crystal  symmetry  case  functional  remark  result
V9Cu  Cmmm  (010) surface, 4.0 Å film  HSE03  -  density of states within about 0.2 eV of the Fermi energy 1.163 states/eV per atom
intermetallic YScPd  P6̄2m  -  HSE  -  density of states within about 0.2 eV of the Fermi energy 0.894 states/eV per atom
NbNi4Al5  P4/mmm  (110) surface, 8.1 Å film  r²SCAN  -  density of states within about 0.2 eV of the Fermi energy 0.565 states/eV per atom
pyrite-type rhodium dioxide (110) surface  -  film 10.2 angstroms in thickness  GGA-PBEsol  -  density of states within about 0.2 eV of the Fermi energy 0.722 states/eV per atom
intermetallic BaPt₂Zn₂  I4/mmm  -  GGA-PBEsol  -  density of states within about 0.2 eV of the Fermi energy 0.389 states/eV per atom; modulus of rigidity (Hill average) 26.20 GPa; modulus of elasticity (Hill average) 71.92 GPa; C11 123.2 GPa; C12 62.61 GPa; C13 88.85 GPa
tantalum dihydride (111) surface  Fm3̄m  film 15.6 angstroms in thickness  GGA-PBEsol  -  density of states within about 0.2 eV of the Fermi energy 0.365 states/eV per atom
UAg₂Tl₂Se₄ (uranium silver thallium selenide)  C2/m  -  BEEF-vdW  -  density of states within about 0.2 eV of the Fermi energy 0.393 states/eV per atom; near-EF spin polarization 99.82 %; max. atomic spin moment ms 2.137 μ_B
intermetallic NiAgCu₄Al₂ (112̄0) surface  R3m  film 4.1 angstroms in thickness  r2SCAN+rVV10  doubtful  density of states within about 0.2 eV of the Fermi energy 0.356 states/eV per atom
Ti2Au  I4/mmm  -  HSE  -  density of states within about 0.2 eV of the Fermi energy 0.285 states/eV per atom; average vF 5.729 10⁵ m/s
intermetallic Ba₄Zn₂In  R3̄m  -  r²SCAN  -  density of states within about 0.2 eV of the Fermi energy 0.851 states/eV per atom
Cu3Au-type Cu₃Pt (111) surface  -  film 8.5 angstroms in thickness  r²SCAN  doubtful  density of states within about 0.2 eV of the Fermi energy 0.340 states/eV per atom
dichromium carbide (112̄0) surface  R3̄m  film 5.5 angstroms in thickness  r²SCAN  -  density of states within about 0.2 eV of the Fermi energy 1.086 states/eV per atom
HfCoSi (hafnium cobalt silicide)  P4/nmm  (100) facet, film 7.4 angstroms in thickness  BEEF-vdW  -  density of states within about 0.2 eV of the Fermi energy 0.734 states/eV per atom
LiBi  P4/mmm  (110) surface, 11.8 Å film  GGA-PBEsol  -  density of states within about 0.2 eV of the Fermi energy 0.389 states/eV per atom
Ta₂WTiC₄ (tantalum tungsten titanium carbide)  I4̄m2  (100) facet, film 8.8 angstroms in thickness  r2SCAN+SOC  doubtful  density of states within about 0.2 eV of the Fermi energy 0.373 states/eV per atom
intermetallic SrMg₃Cu  P2₁/m  -  HISS  -  density of states within about 0.2 eV of the Fermi energy 0.436 states/eV per atom
TaAl6  -  (101) film, about 8 Å thick ({771} on the underlying cubic axes), with In for the outermost Al  HSE  -  density of states within about 0.2 eV of the Fermi energy 0.457 states/eV per atom
L21 SnCo₂Ti (110) surface  -  film 8.5 angstroms in thickness  GGA-PBEsol  -  density of states within about 0.2 eV of the Fermi energy 0.777 states/eV per atom; max. atomic spin moment ms 0.671 μ_B
MnGe₂ (manganese germanide)  I4/mcm  (101) facet, film 13.2 angstroms in thickness  optB86b-vdW  -  density of states within about 0.2 eV of the Fermi energy 0.648 states/eV per atom; near-EF spin polarization -18.16 %; max. atomic spin moment ms 2.747 μ_B
intermetallic Mg₂Ir₂Al (100) surface  Immm  film 7.8 angstroms in thickness  optPBE-vdW  -  density of states within about 0.2 eV of the Fermi energy 0.654 states/eV per atom
intermetallic TiV₄Pt₅ (110) surface  P4/mmm  film 3.8 angstroms in thickness  r2SCAN+D3(BJ)  -  density of states within about 0.2 eV of the Fermi energy 1.192 states/eV per atom
intermetallic Mg₅Y  -  (101) surface slab, ~13 Å slab cut parallel to {301} of the tetragonal parent structure, with Ca occupying the outermost Mg sites  r²SCAN  -  density of states within about 0.2 eV of the Fermi energy 0.777 states/eV per atom
TiTa2Ge6  -  (001) film, about 14 Å thick ({0001} on the underlying hexagonal axes)  HSE  -  density of states within about 0.2 eV of the Fermi energy 0.547 states/eV per atom
intermetallic Ca₅Mg (110) surface  P4/mmm  film 8.4 angstroms in thickness  DFT-LDA  -  density of states within about 0.2 eV of the Fermi energy 1.211 states/eV per atom
La₂Sc₂BiSb (lanthanum scandium bismuth antimonide)  I4mm  (100) facet, film 6.8 angstroms in thickness  r²SCAN  -  density of states within about 0.2 eV of the Fermi energy 1.411 states/eV per atom
BaIr₄Si₄ (barium iridium silicide)  I4/m  (001) facet, film 4.1 angstroms in thickness  HSE  doubtful  density of states within about 0.2 eV of the Fermi energy 0.471 states/eV per atom
YNiZn3  P21/m  -  r2SCAN+rVV10  -  density of states within about 0.2 eV of the Fermi energy 0.593 states/eV per atom
PbMn₂O₆ (lead manganese oxide)  P3̄1m  (112̄0) facet, film 7.4 angstroms in thickness  r²SCAN  not the ground state  density of states within about 0.2 eV of the Fermi energy 0.163 states/eV per atom; near-EF spin polarization 99.58 %; max. atomic spin moment ms 2.566 μ_B
ThPtIn  P-62m  (10-10) surface, 19.5 Å film  HSE  -  density of states within about 0.2 eV of the Fermi energy 0.480 states/eV per atom
PtHf₃S₄Te₄  P2/m  nanosheet, 2L  rVV10  -  density of states within about 0.2 eV of the Fermi energy 0.311 states/eV per atom
intermetallic TiCo₂Al₃ (110) surface  P4/mmm  film 4.0 angstroms in thickness  PBEsol+SOC  -  density of states within about 0.2 eV of the Fermi energy 0.762 states/eV per atom; max. atomic spin moment ms 0.647 μ_B; largest single-atom μ_orb (magnitude) 0.062 μ_B
intermetallic ZrRuCoGa (110) surface  F4̄3m  film 10.8 angstroms in thickness  DFT-LDA  -  density of states within about 0.2 eV of the Fermi energy 0.593 states/eV per atom